Simulation summary

1. ZrN (zirconium nitride) (#225), vacancy-mediated Ni diffusion, on N's site, paired with a vacancy of N: PBEsol on r²SCAN geometries (remark: not checked against measurements) solute–vacancy binding enthalpy at 0 K (positive when the pair is bound) 0.06 eV
2. Al₃Sc (scandium trialuminide) (#221), vacancy-mediated Ti diffusion, on Al's site, paired with a vacancy of Al: r2SCAN (remark: not checked against measurements) solute–vacancy binding enthalpy at 0 K (positive when the pair is bound) 0.06 eV
3. Ta₂N (ditantalum nitride) (#162), vacancy-mediated Sn diffusion, on Ta's site, paired with a vacancy of Ta: RPBE on r²SCAN geometries (remark: not checked against measurements; the host rearranges differently round the pair and the lone vacancy) solute–vacancy binding enthalpy at 0 K (positive when the pair is bound) 0.77 eV
4. WSi₂ (tungsten disilicide) (#139), vacancy-mediated Co diffusion, on W's site, paired with a vacancy of W: optB86b-vdW on r²SCAN geometries (remark: not checked against measurements; may not be converged with the cell's size) solute–vacancy binding enthalpy at 0 K (positive when the pair is bound) 0.24 eV
5. CoSi₂ (cobalt disilicide) (#225), vacancy-mediated Cu diffusion, on Co's site, paired with a vacancy of Co: PBEsol on r²SCAN geometries (remark: not checked against measurements) solute–vacancy binding enthalpy at 0 K (positive when the pair is bound) -0.02 eV
6. RuAl (ruthenium aluminide) (#221), vacancy-mediated Ni diffusion, on Al's site, paired with a vacancy of Al: optB86b-vdW on r²SCAN geometries (remark: not checked against measurements; a lower, disordered structure isn't counted; the vacancy wasn't relaxed in its final electronic state) solute–vacancy binding enthalpy at 0 K (positive when the pair is bound) 0.16 eV
7. RuTi (#221), vacancy-mediated Co diffusion, on Ru's site, paired with a vacancy of Ru: RPBE on r²SCAN geometries (remark: not checked against measurements) solute–vacancy binding enthalpy at 0 K (positive when the pair is bound) 0.12 eV
8. V₂N (divanadium nitride) (#162), vacancy-mediated Ru diffusion, on V's site, paired with a vacancy of V: optB86b-vdW on r²SCAN geometries (remark: not checked against measurements) solute–vacancy binding enthalpy at 0 K (positive when the pair is bound) 0.39 eV
9. CuAl2 (I4/mcm), Na migration by the vacancy mechanism, on Al's site, paired with a vacancy of Al: RPBE on r²SCAN geometries (remark: not checked against measurements) solute–vacancy binding enthalpy at 0 K (positive when the pair is bound) 1.00 eV
10. WC (tungsten carbide) (#187), vacancy-mediated Ni diffusion, on C's site, paired with a vacancy of C: RPBE on r²SCAN geometries (remark: not checked against measurements) solute–vacancy binding enthalpy at 0 K (positive when the pair is bound) 0.26 eV
11. NbN (P-6m2), Co migration by the vacancy mechanism, on N's site, paired with a vacancy of N: optB86b-vdW on r²SCAN geometries (remark: not checked against measurements) solute–vacancy binding enthalpy at 0 K (positive when the pair is bound) 1.12 eV
12. NiSi (nickel monosilicide) (#62), vacancy-mediated Ag diffusion, on Si's site, paired with a vacancy of Si, axes b < a < c: optB86b-vdW on r²SCAN geometries (remark: not checked against measurements) solute–vacancy binding enthalpy at 0 K (positive when the pair is bound) -0.06 eV
13. NiAl (Pm-3m), Ge migration by the vacancy mechanism, on Ni's site, paired with a vacancy of Ni: RPBE on r²SCAN geometries (remark: not checked against measurements) solute–vacancy binding enthalpy at 0 K (positive when the pair is bound) 0.12 eV
14. TiB2 (P6/mmm), Ni migration by the vacancy mechanism, on Ti's site, paired with a vacancy of Ti: optB86b-vdW on r²SCAN geometries (remark: not checked against measurements; may not be converged with the cell's size) solute–vacancy binding enthalpy at 0 K (positive when the pair is bound) 0.10 eV
15. ZrB₂ (zirconium diboride) (#191), vacancy-mediated Ni diffusion, on Zr's site, paired with a vacancy of Zr: r2SCAN (remark: not checked against measurements; may not be converged with the cell's size) solute–vacancy binding enthalpy at 0 K (positive when the pair is bound) -0.17 eV
16. TaSi2 (P6222), W migration by the vacancy mechanism, on Ta's site, paired with a vacancy of Ta: RPBE on r²SCAN geometries (remark: not checked against measurements) solute–vacancy binding enthalpy at 0 K (positive when the pair is bound) 0.19 eV